{"formula": "AlNiGd", "sg": "P-62m", "case": "Lu(Gd) center, 1 in 9", "xc": "DFT-r2SCAN", "density of states within about 0.4 eV of the Fermi energy [states/eV per atom]": 0.668, "spin polarization near EF [%]": 6.24, "cell spin magnetic moment [μ_B]": 58.85, "highest spin moment of any atom [μ_B]": 7.169}
{"formula": "(11-20)-oriented AuSrAs surface", "sg": "P-6m2", "case": "8.8 Å film", "xc": "MS-B86bl", "electron affinity χ [eV]": 3.1}
{"formula": "Ta6Ru7", "sg": "R-3m", "case": "(10-11) surface, 4.4 Å film", "xc": "DFT-PBEsol", "density of states within about 0.2 eV of the Fermi energy [states/eV per atom]": 1.141}
{"formula": "ScAgZn2", "sg": "Fm-3m", "case": "neutral Sc-on-Ag antisite, 32-atom cell", "xc": "DFT-r2SCAN", "average displacement of first-nearest-neighbor atoms away from the defect site [Å]": 0.041, "maximum host-atom displacement Δr_max [Å]": 0.041}
{"formula": "SnMg2SrSi", "sg": "I4mm", "case": "Sb(Sn) center, 1 in 5", "xc": "M06-SX", "density of states within about 0.4 eV of the Fermi energy [states/eV per atom]": 0.245}
{"formula": "Cu8Ni4Sr", "sg": "I4/mmm", "case": "Co(Cu) center (9-fold site), 12.5% Co", "xc": "PBEsol+DMFT", "largest lasting magnetic moment of any d shell in the paramagnetic regime [μ_B]": 1.375, "largest instantaneous d-electron local moment [μ_B]": 1.733}
{"formula": "Ba8IrO2", "sg": "P-1", "case": "neutral C interstitial, 33-atom cell, from the pure elements", "xc": "DFT-HSE06", "remark": "doubtful: it includes the strain energy of another functional's geometry", "defect formation energy [eV]": 1.9}
{"formula": "(10-10)-oriented Nb3Ti3GeSi2 surface", "sg": "P-62m", "case": "17.7 Å film", "xc": "DFT-r2SCAN", "vacuum work function [eV]": 4.2}
{"formula": "Zn6BaSi2", "sg": "P4/mmm", "case": "Cd(Zn) center (12-fold site), 1 in 24", "xc": "DFT-HSE06", "energy of substitution [eV]": 0.0}
{"formula": "Fe8CrNb3", "sg": "Cm", "case": "Ru(Fe) center (site 1 of 4), 1 in 24", "xc": "DFT-PBEsol", "remark": "doubtful", "energy of substitution [eV]": 0.3}
{"formula": "BaIrS2", "sg": "Cmcm", "xc": "DFT-PBEsol", "average volume per atom [Å^3/atom]": 24}
{"formula": "(110)-oriented Pt2ZrSr surface", "sg": "P4/mmm", "case": "12.0 Å film", "xc": "DFT-r2SCAN", "mean nearest-neighbour distance [Å]": 2.847, "film thickness measured between the outermost atomic centers [Å]": 10.48, "shortest interatomic contact [Å]": 2.688}
{"formula": "ThCs2H2S4", "sg": "P-1", "case": "Br(S) center (next to 2 Th), 1 in 16", "xc": "DFT-r2SCAN", "remark": "doubtful", "cell spin magnetic moment [μ_B]": 0.168, "highest spin moment of any atom [μ_B]": 0.038}
{"formula": "Ga2AgSc8", "sg": "C2/m", "xc": "HISS", "density of states within about 0.4 eV of the Fermi energy [states/eV per atom]": 0.722}
{"formula": "epsilon-indium(II) selenide", "sg": "P-6m2", "case": "Al(In) center (site 2 of 2), 1 in 16", "xc": "r2SCAN+D3(BJ)", "a-axis lattice constant [Å]": 4.004, "lattice parameter c [Å]": 16.86, "doped-site bond distance d_avg, averaged over the 4 nearest neighbours [Å]": 2.508, "ΔV_atom/V_atom [%]": -1.040}
{"formula": "(010)-oriented α-osmium tetraphosphide surface", "case": "4.7 Å film", "xc": "DFT-HSE06", "electron affinity χ [eV]": 4.8}
{"formula": "HfNb2VC4", "sg": "I4/mmm", "case": "(100) surface, 6.6 Å film", "xc": "DFT-PBEsol", "vacuum work function [eV]": 3.5}
{"formula": "PbSn2SSe2", "sg": "I4/mmm", "case": "(110) surface, 14.8 Å film", "xc": "DFT-r2SCAN", "calculated lowest direct bandgap [eV]": 0.275}
{"formula": "In3Ir2Sc3", "case": "(10-10) film, about 13 Å thick (on the ordered crystal's own axes), with Mg for the outermost Sc", "xc": "DFT-PBEsol", "mean nearest-neighbour distance [Å]": 2.724, "geometric thickness (center to center of the outermost atoms) [Å]": 11.48, "distance from a substituent to the closest unsubstituted atom of the slab [Å]": 2.671}
{"formula": "Ru2Rh2NiAl5", "case": "(110) film, about 8 Å thick, with Cu for the outermost Ru", "xc": "DFT-r2SCAN", "density of states within about 0.2 eV of the Fermi energy [states/eV per atom]": 0.384}
{"formula": "AlPd2Zr3", "sg": "P4/mmm", "case": "Y(Zr) center (next to 4 Al, 4 Pd and 4 Zr), 1 in 12", "xc": "DFT-PBEsol", "density of states within about 0.4 eV of the Fermi energy [states/eV per atom]": 0.889}
{"formula": "WTaSe4", "sg": "Pmma", "case": "sheet, 2 layers", "xc": "DFT-HSE06", "density of states within about 0.2 eV of the Fermi energy [states/eV per atom]": 0.360}
{"formula": "Pt3CaB", "sg": "P-6m2", "case": "neutral V(Pt) center, 30-atom cell", "xc": "DFT-r2SCAN", "maximum host-atom displacement Δr_max [Å]": 0.107}
{"formula": "(110)-oriented RhMo surface", "sg": "P4/mmm", "case": "9.6 Å film", "xc": "DFT-PBEsol", "density of states within about 0.2 eV of the Fermi energy [states/eV per atom]": 1.010}